Computed values

SevenNet-0 (machine-learned potential) run on MgHg2S3 [Cmc21] finished: minimum optical phonon frequency ω_min at the Γ point (imaginary modes negative) = 27.71 cm^-1
PBEsol run on MgBeZn2O4 [I-42m] finished: minimum optical phonon frequency ω_min at the Γ point (imaginary modes negative) = 164.6 cm^-1, mean clamped-ion dielectric constant = 3.822, n_avg (long-wavelength limit, mean over directions) = 1.955, birefringence (ne − no) = 0.003
PBEsol run on orthorhombic BiMoO4 [Pnc2] finished: minimum optical phonon frequency ω_min at the Γ point (imaginary modes negative) = 47.45 cm^-1
PET-MAD-S 1.6 (machine-learned potential) run on hexagonal IrZrAs [P-62m] finished: minimum optical phonon frequency ω_min at the Γ point (imaginary modes negative) = 58.28 cm^-1
PBEsol run on triclinic Al3Ag7 [P-1] finished: minimum optical phonon frequency ω_min at the Γ point (imaginary modes negative) = 53.37 cm^-1
PET-OMat-S (machine-learned potential) run on tetragonal In2K3Br5 [I4/mmm] finished: minimum optical phonon frequency ω_min at the Γ point (imaginary modes negative) = 17.30 cm^-1
PET-OMat-S+D3(BJ) (machine-learned potential) run on MgCd4S5 [I-4m2] finished: minimum optical phonon frequency ω_min at the Γ point (imaginary modes negative) = 41.16 cm^-1
PBEsol run on Sr2NiCu [P63/mmc] finished: minimum optical phonon frequency ω_min at the Γ point (imaginary modes negative) = 15.54 cm^-1
PET-MAD-S 1.6 (machine-learned potential) run on tetragonal Pd4SiP [I41/amd] finished: minimum optical phonon frequency ω_min at the Γ point (imaginary modes negative) = 88.32 cm^-1
PET-OMat-S (machine-learned potential) run on rhombohedral Sn4Ni2Pt [R-3m] finished: minimum optical phonon frequency ω_min at the Γ point (imaginary modes negative) = 64.36 cm^-1
PET-MAD-S 1.6 (machine-learned potential) run on tetragonal Sn2Ir2Ba [P4/nmm] finished: minimum optical phonon frequency ω_min at the Γ point (imaginary modes negative) = 42.74 cm^-1
PET-MAD-S 1.6 (machine-learned potential) run on tetragonal Al2Nb3 [P4/mbm] finished: minimum optical phonon frequency ω_min at the Γ point (imaginary modes negative) = 105.5 cm^-1
SevenNet-0 (machine-learned potential) run on MnPd8 [I4/mmm] finished: minimum optical phonon frequency ω_min at the Γ point (imaginary modes negative) = 86.16 cm^-1
EAM (force field) run on tetragonal Au8Co [I4/mmm] (remark: not the ground state) finished: minimum optical phonon frequency ω_min at the Γ point (imaginary modes negative) = 60.57 cm^-1
PBEsol run on tetragonal Y2CaO2 [I4/mmm] finished: minimum optical phonon frequency ω_min at the Γ point (imaginary modes negative) = 64.93 cm^-1
PBEsol run on tetragonal Al3Ru4Mo [I4/mmm] finished: minimum optical phonon frequency ω_min at the Γ point (imaginary modes negative) = 143.3 cm^-1
PBEsol run on YTaGe [P4/nmm] finished: minimum optical phonon frequency ω_min at the Γ point (imaginary modes negative) = 112.5 cm^-1
PET-MAD-S 1.6+D3(BJ) (machine-learned potential) run on orthorhombic Cd3Mg2Se2Te3 [Imm2] finished: minimum optical phonon frequency ω_min at the Γ point (imaginary modes negative) = 29.10 cm^-1
PBEsol run on rhombohedral OsFrF6 [R-3] finished: minimum optical phonon frequency ω_min at the Γ point (imaginary modes negative) = 38.63 cm^-1
r2SCAN run on tetragonal Ni3Pd4TiGe4 [P-42m] finished: minimum optical phonon frequency ω_min at the Γ point (imaginary modes negative) = 54.17 cm^-1
PET-OMat-S (machine-learned potential) run on PdAu3Sn6 [P3m1] finished: minimum optical phonon frequency ω_min at the Γ point (imaginary modes negative) = 21.93 cm^-1
rVV10 run on monoclinic Zr2HfSe2Te4 [Cm] finished: minimum optical phonon frequency ω_min at the Γ point (imaginary modes negative) = 49.60 cm^-1
Stillinger-Weber (force field) run on orthorhombic Zn3Hg2S5 [Imm2] finished: minimum optical phonon frequency ω_min at the Γ point (imaginary modes negative) = 55.10 cm^-1
PET-MAD-S 1.6 (machine-learned potential) run on rhombohedral MgSrSe2 [R-3m] finished: minimum optical phonon frequency ω_min at the Γ point (imaginary modes negative) = 119.3 cm^-1
MACE-MPA-0 (machine-learned potential) run on tetragonal In4Pd [P4/nbm] finished: minimum optical phonon frequency ω_min at the Γ point (imaginary modes negative) = 44.17 cm^-1
PBEsol run on orthorhombic CoPS [Pca21] finished: minimum optical phonon frequency ω_min at the Γ point (imaginary modes negative) = 203.0 cm^-1
PET-OMAD-S (machine-learned potential) run on hexagonal In2Ag3La [P63/mmc] finished: minimum optical phonon frequency ω_min at the Γ point (imaginary modes negative) = 19.76 cm^-1
MACE-MPA-0 (machine-learned potential) run on monoclinic HfSc2Ca3As6 [C2/m] finished: minimum optical phonon frequency ω_min at the Γ point (imaginary modes negative) = 81.18 cm^-1
SevenNet-l3i5 (machine-learned potential) run on YNi4Ga2Al [R-3m] finished: minimum optical phonon frequency ω_min at the Γ point (imaginary modes negative) = 81.13 cm^-1
PBEsol run on rhombohedral Bi2AsTe [R-3m] finished: minimum optical phonon frequency ω_min at the Γ point (imaginary modes negative) = 53.39 cm^-1
PBEsol run on cubic Ni4PdS8 [F-43m] finished: minimum optical phonon frequency ω_min at the Γ point (imaginary modes negative) = 115.7 cm^-1
MACE-MPA-0 (machine-learned potential) run on monoclinic BiHfSr2O6 [P21/c] finished: minimum optical phonon frequency ω_min at the Γ point (imaginary modes negative) = 68.34 cm^-1